Simulation summary

Within r2SCAN, MgCu [Pm-3m] is found to have an absorption of a small sphere in water (400 to 700 nm) of 12 μm²/μm³ and an absorption of a small sphere in water (700 to 1350 nm) of 2.9 μm²/μm³.
La3Ag2Au [Cmmm] was studied in r2SCAN, where its mean Bader basin volume (La) equals 24.2 Å³, its mean Bader basin volume (Ag) equals 29.8 Å³ and its mean Bader basin volume (Au) equals 32.4 Å³.
AgScSbS4 [Imma] was studied in HSE06, where its calculated band gap with spin-orbit coupling equals 0.00 eV.
Within r2SCAN, LiHgN [F-43m] is found to have a nearest neighbours (Hg–N) of 2.36 Å and a nearest neighbours (Li–N) of 2.36 Å.
YOS [Cmce] was studied in r2SCAN shifted to the HSE06 gap, where its refractive index at long wavelengths equals 2.31, its electronic permittivity equals 5.34, its refractive index at 589 nm equals 2.40, its birefringence at long wavelengths equals 0.309, its birefringence at 589 nm equals 0.365 and its onset of direct absorption at 1 per μm equals 3.15 eV.
Within r2SCAN, Sc3RhZn2 [Cmmm] is found to have a mean Bader basin volume (Sc) of 11.5 Å³, a mean Bader basin volume (Rh) of 26.7 Å³ and a mean Bader basin volume (Zn) of 22.8 Å³.
Within r2SCAN+U+rVV10 shifted to the HSE06 gap, HgTiVI6 [P312] is found to have a refractive index at long wavelengths of 2.71, an electronic permittivity of 7.36, a refractive index at 589 nm of 2.98, a birefringence at long wavelengths of 0.056, a birefringence at 589 nm of 0.201 and an onset of direct absorption at 1 per μm of 1.00 eV.
Within r2SCAN, the 121Sb Mössbauer spectrum of Au6SnSb [I4/mmm] is found to have an isomer shift against InSb (Sb) of -3.20 mm/s, a quadrupole coupling (Sb) of 3.78 mm/s, a field gradient Vzz (Sb) of -8.63 ×10²¹ V/m² and a field gradient's asymmetry (Sb) of 0.05.
ScHfZr2P4 [P2/m] was studied in r2SCAN, where its shear modulus equals 81.3 GPa, its Young's modulus equals 203 GPa, its Poisson ratio equals 0.25, its density equals 5.99 g/cm³, its hydrostatic bulk modulus equals 134 GPa and its universal anisotropy index equals 1.1.
La2ZnAl7 [P-4m2] was studied in r2SCAN, where its unscreened plasma energy of free electrons equals 4.36 eV, its lowest plasmon equals 13.36 eV, its plasmonic quality −ε1/ε2 at 633 nm equals 0.04, its sunlight absorbed by an opaque piece equals 37 %, its daylight through a 10 nm film equals 16 % and its width of hyperbolic range equals 0.00 eV.
CaRu6P4 [P-6m2] was studied in r2SCAN, where its states at the Fermi level equals 0.40 per eV per atom.
Within r2SCAN, Fe2CoAl8 [C2/m] is found to have a calculated band gap of 0.00 eV.
TiVMoO6 [P42nm] was studied in r2SCAN+U, where its mean spins with what they induce (V) equals 2 μB and its mean spins with what they induce (Mo) equals 1 μB.
Within HSE06, C4H7AgN2O3 [C2221] is found to have a calculated least direct gap of 4.96 eV and a calculated band gap with spin-orbit coupling of 4.95 eV.
Within r2SCAN, NiInCr4S8 [F-43m] is found to have an electrons per atom (filled shells, Ni 3d) of 8.7, a band centre from the valence band top (filled shells, Ni 3d) of -1.47 eV, an electrons per atom (filled shells, In 5s) of 0.9, a band centre from the valence band top (filled shells, In 5s) of -7.71 eV, an electrons per atom (filled shells, In 5p) of 1.5 and an electrons per atom (filled shells, Cr 3d) of 4.7.
Cs2Tl2CaCl6 [C2/m] was studied in r2SCAN+rVV10, where its band centre from the valence band top (filled shells, Cl 3p) equals -1.44 eV.